Formula & Case & Method & Remark & IAO partial charge on P in the ground state [e] \\
\hline
Si4O5N2 on Si(001) & added P atom (bonded to 3 Si at 2.24 to 2.26 Å; 0.9 Å into the Si from the interface) at a Si dangling bond (backed by three Si, a centre of the Pb family) with P in place of the Si (charge 0; 0.9 Å into the Si from the interface) in a stack & HSE06 & one small model of the interface & -0.38 \\